DFT results

| crystal | symmetry | system | theory | remark | result |
|---|---|---|---|---|---|
| CaCl⁺ → Ca⁺ + Cl in the gas phase | - | - | ωB97M-V//ωB97X-D3(BJ) | not checked against measurements | dissociation energy at 0 K 4.32 eV |
| clean RuAl(110) surface | - | C atom (bonded to 3 H and C; one of 3 alike) of intact adsorbed AlEt3, coverage 1.00 per nm² | r2SCAN ΔSCF on r2SCAN+rVV10 geometries | its lab check passed, but had no case like this | core-level C 1s binding energy (from the Fermi level, calibrated to one measured line) 284.11 eV |
| cubic yttrium oxide | Ia-3 | yttrium–oxygen divacancy, in its lowest form at each charge | HSE | not checked against measurements | change in formation energy at a hydrostatic volume change of -1.5% (charge -1, Fermi level at the valence band top) 96 meV; change in formation energy at a hydrostatic volume change of +1.5% (charge -1, Fermi level at the valence band top) -114 meV; change in formation energy at -2% biaxial strain in the (001) plane in the most favourable orientation (charge -1, Fermi level at the valence band top) 3 meV; change in formation energy at +2% biaxial strain in the (001) plane in the most favourable orientation (charge -1, Fermi level at the valence band top) -319 meV; change in formation energy at -1% strain under uniaxial stress along [110] in the most favourable orientation (charge -1, Fermi level at the valence band top) -40 meV; change in formation energy at +1% strain under uniaxial stress along [110] in the most favourable orientation (charge -1, Fermi level at the valence band top) -85 meV |
| gaseous Ti(CF3)(OMe)3 | - | name: trimethoxo(trifluoromethyl)titanium | r2SCAN-D4//ωB97X-D3(BJ) | not checked against measurements | vertical ionization energy 9.31 eV; adiabatic ionization energy 8.54 eV; vertical electron affinity -0.03 eV; adiabatic electron affinity 0.72 eV; anion vertical detachment energy 1.46 eV |
| free-standing (100) slab of nonpolar orthorhombic (Pbcn) Hf0.5Zr0.5O2 with 6 cation layers | - | indexed on a 4.9 × 5.7 × 5.2 Å cell, Hf and Zr in alternate planes, at -1.5% biaxial strain, bare | LDA on r2SCAN+rVV10 geometries | not checked against measurements | energy of the equally strained crystal that it was cut from relative to the bulk monoclinic (P21/c) phase without strain 189.2 meV per cation |
| bcc W(100) with a flat, clean surface | - | primitive surface cell | r²SCAN | the bare face reconstructs in a wider cell | relaxation of the top interlayer spacing (negative if it contracts) -12.2 % |
| silicon carbide | P63mc | slip by 1/3[2-1-10] on (0001), 4H polytype, in the shuffle set, under 2% tensile biaxial strain in the plane | r²SCAN | - | slip vector length 3.139 Å |
| acetylacetone (enol) adsorbed on bare β-Si3N4(0001) | - | coverage 0.67 per nm², intact | r2SCAN+rVV10 | the surface is metastable, as it has a lower form; at best metastable, as a reacted form is lower in r2SCAN+rVV10 | shortest bond from adsorbate C to surface Si 2.00 Å; shortest bond from adsorbate O to surface Si 1.70 Å; shortest bond from adsorbate C to surface N 1.44 Å |
| surface reaction Al(N(CH3)3)(ads) → Al(ads) + N(CH3)3(ads) on Al3Ti(110) with Al termination | - | - | optB88-vdW//rev-vdW-DF2 | this method puts whole depositions too far uphill | reaction energy (each species adsorbed separately) -0.18 eV |
| unimolecular decomposition of the free NbFCl3 cation to Cl + NbFCl2⁺ | - | - | ωB97M-V//ωB97X-D3(BJ) | not checked against measurements | dissociation energy at 0 K 4.25 eV |
| reaction cyclo[C(CCH2)CCHCHCH]* → cyclo[CCCHCHCH]* + CH2C* on Ru/Si-terminated CsCl-type RuSi(110) | - | - | optB88-vdW//rev-vdW-DF2 | the same calculation in rev-vdW-DF2 missed its lab check | activation barrier from the adsorbed reactant 1.65 eV |
| amorphous phase of In-Ga-Zn-O with 1:1:4 cation stoichiometry | - | Zn atom (neighbours O at 1.96, 1.97, 1.97 and 1.98 Å; H at 2.09 Å; nearest metal Zn at 2.96 Å; 2.09 Å from the defect) at interstitial H (charge 0; as H on metal; nearest metals Zn at 1.8 Å, Zn at 2.1 Å, Ga at 2.4 Å, Zn at 2.4 Å and Zn at 2.9 Å) | HSE06 on r2SCAN geometries | a learned potential made the glass; this form is never the stable one in HSE06 | net s spin on the atom (in its PAW sphere) -0.004 electrons; net p spin on the atom (in its PAW sphere) -0.003 electrons; net d spin on the atom (in its PAW sphere) 0.015 electrons |
| H2 adsorbed on Ru(0001) precovered with 1.9 dmbd per nm² | - | 1.59 nm² cell, dmbd: 2,3-dimethylbutadiene | r2SCAN+rVV10//rev-vdW-DF2 | the same calculation in rev-vdW-DF2 missed its lab check on clean surfaces; an adsorbed state may be short-lived | adsorption energy (negative if bound) -0.63 eV |
| SiO2/Si0.75Ge0.25(001) strained to Si | - | Si dangling bond (backed by two Si and one Ge, a model of the Pb1 centre) near the interface, 1.0 Å into the Si0.75Ge0.25 from interface 1, total charge 0, reaction: Si-H + H2O → Si-OH + H2 | r2SCAN + transition-state theory with a kT/h prefactor | one path at one site in one model; not checked against measurements | log10 of the zero-point-corrected forward rate per second (at 125 °C) -11.5; log10 of the zero-point-corrected forward rate per second (at 400 °C) -1.3 |
| H_N substitutional defect at the 180° DW on (11-20) in wz-AlN | - | the armchair inversion boundary, charge +2, one defect per 107 Å² of wall | HSE06 on r2SCAN+rVV10 geometries | not checked against measurements; uncorrected for its images' field, which can attract the wall | binding energy to the wall (positive if they attract) 0.368 eV; size of its energy difference between the two domains 0.000 eV |
| gas-phase reaction IrHF2 → IrF + HF | - | - | ωB97M-V//PBE0-D3(BJ) | not checked against measurements; unsure, as CCSD(T) disagrees; spin-orbit coupling is treated only roughly | reaction enthalpy at 298 K 198.1 kJ/mol; Gibbs energy of reaction at 298 K and 1 bar 161 kJ/mol; Gibbs energy of reaction at 500 K and 1 bar 136 kJ/mol; Gibbs energy of reaction at 700 K and 1 bar 112 kJ/mol |